Simulation summary

Cu2AuSn4 (R-3m, No. 166)
functional: r²SCAN
DOS(EF): 0.34 per eV per atom

Pt9ZnAl2 (P4/mmm)
functional: r²SCAN
Pt 5d PDOS at EF (states/eV/Pt atom): 0.83
Zn 3d PDOS at EF (states/eV/Zn atom): 0.014
Al 3p PDOS at EF (states/eV/Al atom): 0.12

Nb3SI4Br3 (P3m1)
functional: HSE
computed Eg^dir: 1.52 eV
computed band gap including spin-orbit coupling: 1.38 eV
computed minimum direct band gap with spin-orbit coupling: 1.38 eV

InNbB2O6 (Pmn21, No. 31)
functional: r²SCAN
Nb NQCC (absolute value): 23.8 MHz
highest pure quadrupole resonance frequency of niobium: 3.95 MHz
principal EFG component Vzz at the B site: 2.54 ×10²¹ V/m²
EFG asymmetry parameter η at the B site: 0.27
B NQCC (absolute value): 2.49 MHz
highest pure quadrupole resonance frequency of boron: 1.26 MHz

RbSr4(BO3)3 (Ama2, No. 40)
functional: r²SCAN
E above hull: 0.0 meV per atom
atomisation energy per atom: 6.05 eV atom⁻¹
theoretical density: 4.41 g/cm^3

CuScSnTe3 (P21/m, No. 11)
functional: r²SCAN+rVV10 shifted to the HSE06 gap
n(589 nm) at 8° from c: 5.32
principal refractive index at 589 nm (axis close to the bc-plane normal): 5.05
refractive index nb at 589 nm: 5.67

Ba2InRhO6 (Fm-3m, No. 225)
functional: r²SCAN
computed band gap of the insulating spin channel: 1.10 eV

Cu2AlF6 (Pnnm, No. 58)
functional: r²SCAN+U
nearest-neighbour bond length d(Al–F): 1.81 Å
nearest-neighbour bond length d(Cu–F): 1.99 Å

NiPt6Ga (P4/mmm, No. 123)
functional: r²SCAN
Ga NQCC (absolute value): 2.21 MHz
highest pure quadrupole resonance frequency of gallium: 1.24 MHz

Mg6Pb2Ge (Immm, No. 71)
functional: r²SCAN shifted to the HSE06 gap
computed absorption onset energy minus bandgap: 0.91 eV
direct absorption edge (α = 10 μm⁻¹): 1.75 eV
α at 589 nm (direct transitions only): 33 per μm
ideal solar cell efficiency for a 0.5 μm thick absorber with direct absorption only: 1.9 %

MgAl2H8 (P-3m1, No. 164)
functional: r²SCAN+rVV10
electron band mass: 0.83 m₀

quadruple perovskite YMn3Al4O12
functional: HSE
largest magnitude of the magnetisation integrated over one Mn-centred atomic sphere: 3.36 μ_B

Ca2CoTaO6 (P21/m, No. 11)
functional: r²SCAN+U
elastic stiffness C46: 0.0 GPa

In7AlP8 (F-43m)
functional: r²SCAN+rVV10 shifted to the HSE06 gap
long-wavelength refractive index: 2.97
high-frequency dielectric constant: 8.83
refractive index at 589 nm: 3.35
direct absorption edge (α = 1 μm⁻¹): 1.73 eV
computed absorption onset energy minus bandgap: 0.03 eV
direct absorption edge (α = 10 μm⁻¹): 2.88 eV

AuGaGe (P63mc, No. 186)
functional: r²SCAN
absorption cross section per particle volume (C_abs/V) for a small sphere immersed in water, 400 to 700 nm: 11 μm²/μm³
absorption cross section per particle volume (C_abs/V) for a small sphere immersed in water, 700 to 1350 nm: 6.8 μm²/μm³

SrCaRuO4 (I4mm, No. 107), Mössbauer signal from 99Ru nuclei
functional: r²SCAN
δ(Ru) relative to metallic Ru: -0.25 mm/s
e²qQ for Ru: -0.15 mm/s
principal EFG component Vzz at the Ru site: -1.99 ×10²¹ V/m²
EFG asymmetry parameter η at the Ru site: 0.00

CaPd2Sn (Pmmn, No. 59)
functional: r²SCAN
principal EFG component Vzz at the Ca site: -2.51 ×10²¹ V/m²
EFG asymmetry parameter η at the Ca site: 0.23
Ca NQCC (absolute value): 2.48 MHz
highest pure quadrupole resonance frequency of calcium: 0.529 MHz
principal EFG component Vzz at the Pd site: 8.37 ×10²¹ V/m²
EFG asymmetry parameter η at the Pd site: 0.13

BaAu2(SO4)4 (C2/m, No. 12)
functional: r²SCAN
elastic stiffness C46: 7.7 GPa

Mg6Bi2PN (Fm-3m, No. 225)
functional: r²SCAN
E above hull: 35 meV per atom
atomisation energy per atom: 2.87 eV atom⁻¹
theoretical density: 5.07 g/cm^3
formation energy per atom including spin-orbit coupling: -0.556 eV atom⁻¹

Ba4AlSb4 (P42/nmc, No. 137)
functional: r²SCAN+rVV10
unscreened free-electron (Drude) plasma energy: 1.68 eV
minimum unscreened plasma energy over polarizations: 1.62 eV
lowest-energy plasmon: 9.84 eV
absorptance averaged over the solar spectrum in the opaque limit: 72 %
daylight transmittance of a 10 nm film: 52 %
spectral width of the hyperbolic regime: 0.00 eV

KLiIrBr6 (P-31c)
functional: r²SCAN+rVV10
EFG asymmetry parameter η at the Br site: 0.16
Br NQCC (absolute value): 338 MHz
highest pure quadrupole resonance frequency of bromine: 170 MHz

AgCuMnCl6 (P-31c, No. 163)
functional: HSE
largest magnitude of the magnetisation integrated over one Mn-centred atomic sphere: 4.42 μ_B
largest magnitude of the magnetisation integrated over one Cu-centred atomic sphere: 0.76 μ_B
largest magnitude of the magnetisation integrated over one Ag-centred atomic sphere: 0.12 μ_B
largest magnitude of the magnetisation integrated over one Cl-centred atomic sphere: 0.12 μ_B

Sc5HfRu6 (Immm, No. 71)
functional: r²SCAN
mean Bader atomic volume of scandium: 10.0 Å^3
mean Bader atomic volume of hafnium: 13.2 Å^3
mean Bader atomic volume of ruthenium: 22.2 Å^3

TiMo (Imma, No. 74)
functional: r²SCAN
DOS(EF): 1.11 per eV per atom